C-Si-N glass (31 at.% Si and 18 at.% N, balance C, 2.903 g/cc) was studied in r2SCAN+rVV10 (remark: a learned potential made the glass), where its harmonic vibrational heat capacity per unit mass at 500 K equals 1.05 J/(g K) and its harmonic vibrational heat capacity per unit mass at 600 K equals 1.14 J/(g K). Fe₀.₆₉B₀.₂₆Ta₀.₀₅ glass was studied in r²SCAN (remark: a learned potential made the glass), where its harmonic vibrational heat capacity per unit mass at 100 K equals 0.203 J/(g K), its harmonic vibrational heat capacity per unit mass at 150 K equals 0.294 J/(g K), its harmonic vibrational heat capacity per unit mass at 200 K equals 0.352 J/(g K), its harmonic vibrational heat capacity per unit mass at 250 K equals 0.390 J/(g K), its harmonic vibrational heat capacity per unit mass at room temperature equals 0.415 J/(g K) and its harmonic vibrational heat capacity per unit mass at 400 K equals 0.444 J/(g K). Within r2SCAN+rVV10, aluminum hafnium oxynitride glass (Hf/(Al+Hf) = 0.45, N/(N+O) = 0.42) (remark: a learned potential made the glass) is found to have a harmonic vibrational heat capacity per unit mass at 100 K of 0.130 J/(g K), a harmonic vibrational heat capacity per unit mass at 150 K of 0.204 J/(g K), a harmonic vibrational heat capacity per unit mass at 200 K of 0.268 J/(g K), a harmonic vibrational heat capacity per unit mass at 250 K of 0.320 J/(g K), a harmonic vibrational heat capacity per unit mass at room temperature of 0.359 J/(g K) and a harmonic vibrational heat capacity per unit mass at 400 K of 0.413 J/(g K). silicon-carbon-nitrogen-hydrogen glass (27 at.% Si, 55 at.% C, 11 at.% N and 7 at.% H, 2.098 g/cc) was studied in r2SCAN+rVV10 (remark: a learned potential made the glass), where its harmonic vibrational heat capacity per unit mass at 500 K equals 1.12 J/(g K) and its harmonic vibrational heat capacity per unit mass at 600 K equals 1.22 J/(g K).